compound	space group	case	observed	method	remark	calculated band gap [eV]
NaCl-type NdN	-	-	-	revPBE+D3	4f levels left out	0.00
RbFeMo2O8	P-3m1	-	-	B3LYP	-	3.87
rock-salt CsF	Fm3̄m	using the r²SCAN-relaxed structure	band gap 10.0 eV	GLLB-SC	-	10.51
NaB₁₅	Imma	structure from HSE06 relaxation	-	G₀W₀@HSE06	-	0.87